First-principles data

CoFe3Y2 (P6_3/mmc) was studied in PBE, where its computed energy gap equals 0.00 eV. Within HSE06, AlNaP8 (C2) is found to have a computed energy gap of 0.34 eV.